DFT results

DFT (PBEsol) gives TiV3C2P2 (P3m1) (remark: without LO-TO splitting) a highest zone-center phonon of 664 cm-1. PET-OMAD-S (machine-learned potential) gives intermetallic YSc2Pd4Zn (R-3m) (remark: without LO-TO splitting) a highest zone-center phonon of 227 cm-1. r2SCAN meta-GGA gives Cr4AuGaC2 (chromium gold gallium carbide) (P-6m2) (remark: without LO-TO splitting) a highest zone-center phonon of 685 cm-1. MACE-MPA-0 (machine-learned potential) gives Cu2SiSeTe2 (Cmc21) (remark: without LO-TO splitting) a highest zone-center phonon of 321 cm-1. PET-OMat-S (machine-learned potential) predicts that intermetallic Sc4ZrAg (P4/mmm) (remark: without LO-TO splitting) has a highest zone-center phonon of 185 cm-1. DFT (PBEsol) predicts that intermetallic Ta5Nb4Pd (P4/mmm) (remark: without LO-TO splitting) has a highest zone-center phonon of 217 cm-1. DFT (PBEsol) predicts that intermetallic VRuCoGa (F-43m) (remark: without LO-TO splitting) has a highest zone-center phonon of 239 cm-1. MACE-MPA-0 (machine-learned potential) gives Ag5BiTe6 (silver bismuth telluride) (C2/m) (remark: without LO-TO splitting) a highest zone-center phonon of 125 cm-1. DFT (PBEsol) gives intermetallic LaPd2Au (Pmma) (remark: without LO-TO splitting) a highest zone-center phonon of 235 cm-1. DFT (PBEsol) predicts that monoclinic V6C5 (C2/m) (remark: without LO-TO splitting) has a highest zone-center phonon of 820 cm-1. SevenNet-l3i5 (machine-learned potential) gives SrRuNiO6 (P312) (remark: without LO-TO splitting) a highest zone-center phonon of 664 cm-1. SevenNet-l3i5 (machine-learned potential) gives HgSn3SbP (P21/m) (remark: without LO-TO splitting) a highest zone-center phonon of 194 cm-1. DFT (PBEsol) predicts that ZnSiO3 (Pnc2) (remark: without LO-TO splitting) has a highest zone-center phonon of 805 cm-1. PET-OMat-S (machine-learned potential) gives intermetallic MgScCu2 (Fm-3m) (remark: without LO-TO splitting) a highest zone-center phonon of 268 cm-1. EAM (force field) predicts that intermetallic TaW4Mo (P-3m1) (remark: without LO-TO splitting) has a highest zone-center phonon of 229 cm-1. PET-OMat-S (machine-learned potential) gives Sc2GeTe4 (I-4m2) (remark: without LO-TO splitting) a highest zone-center phonon of 217 cm-1. DFT (PBEsol) gives intermetallic Sc2NiGa (P4/mmm) (remark: without LO-TO splitting) a highest zone-center phonon of 264 cm-1. EAM (force field) predicts that TiTa2Mo (Immm) (remark: without LO-TO splitting) has a highest zone-center phonon of 258 cm-1. DFT (PBEsol) predicts that intermetallic RhCo4 (I4/mmm) (remark: without LO-TO splitting) has a highest zone-center phonon of 269 cm-1. PET-OMat-S (machine-learned potential) predicts that intermetallic Fe5PtPdNi3 (P4mm) (remark: without LO-TO splitting) has a highest zone-center phonon of 269 cm-1. PET-MAD-S 1.6 (machine-learned potential) predicts that RaCd2P2 (radium cadmium phosphide) (P-3m1) (remark: without LO-TO splitting) has a highest zone-center phonon of 286 cm-1. PET-MAD-S 1.6 (machine-learned potential) predicts that RbCl2F (P4/mmm) (remark: without LO-TO splitting) has a highest zone-center phonon of 470 cm-1. MACE-MPA-0+D3(BJ) (machine-learned potential) gives Sr2PdO4 (strontium palladium oxide) (Pbam) (remark: without LO-TO splitting) a highest zone-center phonon of 483 cm-1. DFT (PBEsol) predicts that Cu7In6 (R-3m) (remark: without LO-TO splitting) has a highest zone-center phonon of 223 cm-1.